The Ir interstitial in low quartz (SiO$_2$) (charge 0, spin 1/2, about C1 symmetry, nucleus: Si with 4 O at 1.64 to 2.03 Å and 1 Ir at 2.25 Å, 2.25 Å from the atom with the most spin) was studied in r2SCAN on HSE06 geometries (remark: the isotropic part lacks core polarization), where its isotropic ²⁹Si hyperfine parameter A$_{iso}$ equals 31.9 MHz and its silicon-29 dipolar hyperfine coupling constant (A∥ − A$_{iso}$)/2 equals 0.75 MHz. F on C's site next to vanadium (V, which isn't a vacancy) on Si's site in 4H-SiC in P63mc (4H polytype, charge +2, spin 1, on the hexagonal site of C and the quasi-cubic site of Si, about C1 symmetry, nucleus: Si with 4 C at 1.87 to 1.90 Å, 3.14 Å from the atom with the most spin, mean of 2 alike) was studied in DD-PBE0 on HSE06 geometries (remark: the isotropic part lacks core polarization), where its isotropic ²⁹Si hyperfine parameter A$_{iso}$ equals -16.7 MHz and its silicon-29 dipolar hyperfine coupling constant (A∥ − A$_{iso}$)/2 equals -1.25 MHz. Within r2SCAN on HSE06 geometries, Hf on Si's site next to a vacancy of N in beta-Si3N4 in P63/m (charge -2, spin 1/2, on the N site with 3 Si at a mean 1.74 Å, about Cs symmetry, nucleus: Si with 3 N at 1.80 to 1.82 Å, 2.62 Å from the atom with the most spin, mean of 2 alike) (remark: the isotropic part lacks core polarization) is found to have an isotropic ²⁹Si hyperfine parameter A$_{iso}$ of 55.6 MHz and a silicon-29 dipolar hyperfine coupling constant (A∥ − A$_{iso}$)/2 of -5.09 MHz. Within DD-PBE0 on HSE06 geometries, the vanadium interstitial in zincblende SiGe (an ordered alloy, charge +1, spin 2, about Td symmetry, nucleus: Si with 4 Ge at 2.40 Å, 4.62 Å from the atom with the most spin, mean of 12 alike) (remark: the ground state is unsure; a mean over unlike nuclei or directions; the isotropic part lacks core polarization) is found to have an isotropic ²⁹Si hyperfine parameter A$_{iso}$ of -3.20 MHz and a silicon-29 dipolar hyperfine coupling constant (A∥ − A$_{iso}$)/2 of -0.07 MHz. Substitutional Se neighboring substitutional Bi in diamond cubic Si in Fd$\bar{3}$m, cubic (charge 0, spin 1/2, about C3v symmetry, nucleus: Si with 3 Si at 2.33 to 2.34 Å and 1 Se at 2.44 Å, with the most spin, mean of 3 alike) was studied in r2SCAN on HSE06 geometries (remark: probably depends on the cell's size; the isotropic part lacks core polarization), where its isotropic ²⁹Si hyperfine parameter A$_{iso}$ equals -29.2 MHz and its silicon-29 dipolar hyperfine coupling constant (A∥ − A$_{iso}$)/2 equals -12.2 MHz. Hf-site Si neighboring Hf-site Sc in monoclinic HfO$_2$ in P2$_1$/c, monoclinic (charge 0, spin 1/2, about C1 symmetry, nucleus: Si with 5 O at 1.67 to 1.84 Å, part of the defect, 1.73 Å from the atom with the most spin) was studied in DD-PBE0 on HSE06 geometries (remark: a lower, rearranged state exists; the isotropic part lacks core polarization), where its isotropic ²⁹Si hyperfine parameter A$_{iso}$ equals 20.2 MHz and its silicon-29 dipolar hyperfine coupling constant (A∥ − A$_{iso}$)/2 equals -0.48 MHz. Within PBEsol on HSE06 geometries, Al-site Si neighboring Al-site Ca in wurtzite AlN (charge +1, spin 1/2, about C1 symmetry, nucleus: Si with 4 N at 1.72 to 1.79 Å, part of the defect, 5.26 Å from the atom with the most spin) (remark: the isotropic part lacks core polarization) is found to have an isotropic ²⁹Si hyperfine parameter A$_{iso}$ of 0.09 MHz and a silicon-29 dipolar hyperfine coupling constant (A∥ − A$_{iso}$)/2 of -0.11 MHz. Within hybrid DFT (HSE06), the H interstitial neighboring a Si-on-Hf antisite in HfSiO$_4$ in I4$_1$/amd, tetragonal (charge +2, spin 1/2, about C1 symmetry, nucleus: Si with 5 O at 1.68 to 1.92 Å and 1 Si at 2.51 Å, part of the defect, 3.18 Å from the atom with the most spin) (remark: the isotropic part lacks core polarization) is found to have an isotropic ²⁹Si hyperfine parameter A$_{iso}$ of 0.83 MHz and a silicon-29 dipolar hyperfine coupling constant (A∥ − A$_{iso}$)/2 of -0.38 MHz. Within PBEsol on HSE06 geometries, a N-on-O antisite neighboring N-site C in sinoite (Si$_2$N$_2$O) (charge +1, spin 1/2, about C1 symmetry, nucleus: Si with 1 O at 1.64 Å, 2 N at 1.70 to 1.71 Å and 1 C at 2.02 Å, 3.15 Å from the atom with the most spin) (remark: the isotropic part lacks core polarization) is found to have an isotropic ²⁹Si hyperfine parameter A$_{iso}$ of -72.1 MHz and a silicon-29 dipolar hyperfine coupling constant (A∥ − A$_{iso}$)/2 of -9.13 MHz.